We ran LDA on O on the N site (site 2 of 4) in Al2 Ga3 In1 N6 [Pmm2, no. 25] (substituted fraction x = 1/12) (remark: doubtful: it includes the strain energy of another functional's geometry) and found that its ΔE_sub is -1.4 eV.

When Si on the Ga site (site 5 of 5) in ordered Ga0.625Al0.375P0.25As0.75 [Pm, no. 6] (substituted fraction x = 1/10) is calculated with HSE06, the calculated width of the largest electronic gap close to EF is 1.208 eV and the calculated occupied-unoccupied gap is 0.000 eV.

We ran PBEsol on the (010) surface of Hg2ZnTe3 [Cc] (13.5 Å film) and found that its surface energy γ is 0.2 J/m2.

We ran r²SCAN on a neutral K vacancy in Br2 I1 K1 [R-3m, no. 166] (supercell of 28 atoms) and found that its mean outward relaxation of the nearest neighbours around the defect is -0.159 angstrom and its maximum change in position of a host atom is 0.177 angstrom.

When Co on the Au site in Au1 Na1 O2 [Cmcm, no. 63] (substituted fraction x = 1/8) is calculated with r²SCAN+rVV10, the ΔE_sub is -2.5 eV.

We ran PBEsol on ordered Sn0.25Si0.75 [Pm, no. 6] and found that its mean density of states in a window of roughly ±0.4 eV centred on EF is 0.148 states/eV per atom.

We ran r²SCAN+SOC on a neutral Bi antisite on the Sn site (site 1 of 2) in Bi1 Li1 Se4 Sn2 [P2/m, no. 10] (32-atom cell, chemical potentials of the pure elements) (remark: doubtful: it includes the strain energy of another functional's geometry) and found that its formation energy E_f is 0.4 eV.

When In substituting for Al in CaMgPt2Al2 [P-3m1] (1 in 12) is calculated with r²SCAN, the lattice parameter a is 4.401 angstrom, the c is 6.773 angstrom, the mean dopant–neighbour distance over the 7 closest atoms is 2.944 angstrom and the per-atom volume change ΔV/V0 is 0.101 %.

When Ga2 Ge1 Se1 [I-42d, no. 122] is calculated with MACE-MPA-0 (machine-learned potential), the bulk elastic modulus is 46 GPa.

We ran HSE06 on Cl6 Fr2 Si1 [Fm-3m, no. 225] and found that its calculated width of the largest electronic gap close to EF is 4.883 eV and its calculated occupied-unoccupied gap is 4.883 eV.

When the (100) surface of CuIrS2 [P2/m] (5.9 Å film) is calculated with PBEsol, the calculated smallest valence-to-conduction band gap at the same k-point is 0.413 eV.

When the Ge1 Pt1 Te1 (001) surface [P213, no. 198] (slab thickness = 12.5 Å) is calculated with PBEsol, the work function is 4.7 eV.

When W4MoC5 [P-6m2] is calculated with r²SCAN, the mean density of states in a window of roughly ±0.4 eV centred on EF is 0.162 states/eV per atom.

We ran SOGGA on Al1 Cu12 Ti3 [Fmm2, no. 42] (remark: doubtful: it includes the strain energy of another functional's geometry) and found that its ΔEf is -0.1 eV/atom.

When the Ag2 Au2 Bi1 Sn1 (100) surface [I4mm, no. 107] (slab thickness = 6.2 Å) is calculated with r²SCAN, the surface energy γ is 0.7 J/m2.

When Hf3 S10 V2 [C2/m, no. 12] is calculated with rVV10, the mean density of states in a window of roughly ±0.4 eV centred on EF is 0.395 states/eV per atom, the spin polarisation of the electronic states near the Fermi level is 66.05 %, the Hill shear modulus is 21.73 GPa, the VRH Young's modulus is 55.29 GPa, the largest local magnetic moment (spin contribution) is 0.969 μB and the Poisson's ratio (Voigt–Reuss–Hill average) is 0.272.

When the Ge2 Ir1 Pd1 (100) surface [Pmn21, no. 31] (slab thickness = 5.4 Å) is calculated with r²SCAN+SOC, the surface energy γ is 1.6 J/m2.

When a neutral Si vacancy (next to 10 Mo) in Mo10 P1 Si5 [C2, no. 5] (32-atom cell, chemical potentials of the pure elements) is calculated with PBEsol, the formation energy E_f is 3.1 eV.

When the Ge1 V7 (100) surface [I4/mmm, no. 139] (slab thickness = 8.4 Å) is calculated with PET-MAD-S 1.6 (machine-learned potential), the surface energy γ is 2.5 J/m2.

When Al3 Mo1 Sc2 [R-3m, no. 166] is calculated with rev-vdW-DF2, the mean density of states in a window of roughly ±0.4 eV centred on EF is 0.759 states/eV per atom.

We ran r²SCAN on Co1 Ru1 Si2 Sr2 [P-4m2, no. 115] and found that its mean density of states in a window of roughly ±0.4 eV centred on EF is 0.544 states/eV per atom.

We ran rev-vdW-DF2 on Te on the Se site (site 2 of 2) in Ga5 In1 S4 Se2 [Cm, no. 8] (substituted fraction x = 1/6) (remark: doubtful: it includes the strain energy of another functional's geometry) and found that its ΔE_sub is 0.7 eV.

We ran vdW-DF-cx on a (11-20)-cut slab of Si2 Ta1 Ti1 (approximately 7 Å thick, {110} in cubic notation, with aluminum replacing the outermost silicon) and found that its work function is 3.8 eV.

We ran r²SCAN on Cd3 Pd1 [P63/mmc, no. 194] and found that its ρ is 9.175 g/cm^3, its nearest-neighbor distance averaged over all atoms is 2.739 angstrom, its lattice parameter a is 4.678 angstrom, its c is 8.475 angstrom and its mean separation ⟨d⟩ between cadmium and its 3 closest neighbors is 2.834 angstrom.

We ran PBEsol on the (010) surface of AgSbSe [Pnma] (10.7 Å film) and found that its surface energy γ is 0.4 J/m2.

When the (10-10) surface of HfTiSi [P-62m] (18.0 Å film) is calculated with HSE06, the work function is 3.8 eV.

When Au on the Ge site in Ge2 In2 O7 [Fd-3m, no. 227] (substituted fraction x = 1/8) is calculated with HSE06, the calculated width of the largest electronic gap close to EF is 1.980 eV, the calculated occupied-unoccupied gap is 1.980 eV, the total spin moment per cell is 1 μB and the largest local magnetic moment (spin contribution) is 0.369 μB. In experiments on undoped Ge2 In2 O7 (C2/m), the band gap is 4.43 eV.

When Ag1 Sc1 Te2 [P-421m, no. 113] is calculated with evGW0@r²SCAN, the calculated width of the largest electronic gap close to EF is 1.315 eV and the calculated occupied-unoccupied gap is 1.315 eV.

We ran r²SCAN+D4 on the (11-20) surface of In3GaAs4 [P3m1] (8.4 Å film) and found that its EA is 3.9 eV.

We ran PBEsol+DMFT on Ga2 N1 V3 [P4132, no. 213] and found that its largest lasting magnetic moment of any d shell in the paramagnetic regime is 0.229 μB and its largest instantaneous d-shell moment m_inst is 1.843 μB.

When the Cu1 Si3 Y1 (110) surface [P2/m, no. 10] (slab thickness = 8.4 Å) is calculated with PET-MAD-S 1.6 (machine-learned potential), the surface energy γ is 1.1 J/m2.

We ran r²SCAN on Cd2 K2 S1 Se1 Te1 [Cm, no. 8] (remark: doubtful) and found that its harmonic average of the effective mass of holes over crystal directions is 0.571 m0.